DFT results

Task: estimate the LDA result for orthorhombic chromium vanadate (Cmmm, No. 65) (Cmmm starting structure).
Answer: total magnetic moment per atom 0.5 μB/atom